Computed values

compound & space group & system & theory & E$_f$ [eV atom⁻¹] & observed \\
\hline
Cu3FeGaRh3O9 & P3m1 & - & r²SCAN+U & -1.17 & - \\
monoclinic SnInNaO$_4$ & P2$_1$/c & - & HSE & -1.70 & - \\
orthorhombic CuCa$_2$Se$_3$ & Cmc2$_1$ & - & r²SCAN & -1.59 & - \\
monoclinic VAlSeS$_3$ & Cm & - & r²SCAN+rVV10 & -0.99 & - \\
cubic TiMn$_3$N$_3$ & Pm$\bar{3}$m & - & r²SCAN & -0.91 & - \\
orthorhombic NbGdSiN$_4$ & Ama2 & - & r²SCAN+rVV10 & -1.29 & - \\
Sc4As2S3 & Immm & - & r²SCAN+rVV10 & -1.90 & - \\
hexagonal Y$_2$LaH$_6$ & P$\bar{6}$2m & - & r²SCAN & -0.54 & - \\
monoclinic CaInO$_5$As & P2$_1$/c & - & r²SCAN+U+rVV10 & -2.23 & - \\
trigonal Nb$_2$GaAgS$_5$ & P31m & - & r²SCAN+rVV10 & -0.99 & - \\
orthorhombic Ga$_2$V$_5$Ti & Pmmm & - & r²SCAN & -0.26 & - \\
cubic B$_2$O$_3$ (boric oxide) & I2$_1$3 & - & r²SCAN+rVV10 & -2.49 & B2O3 (phase not stated): formation enthalpy = -1273.5 kJ/mol (298.15 K) \\
hexagonal NiLaSb & P6$_3$/mmc & - & r²SCAN & -0.97 & - \\
monoclinic CoSbO$_6$P & P2$_1$/c & - & r²SCAN+U+rVV10 & -1.85 & - \\
NbVTe5 & Cmcm & no spin & r²SCAN+rVV10 & -0.30 & - \\
monoclinic Nb$_3$C & P2$_1$/m & - & r²SCAN & -0.42 & - \\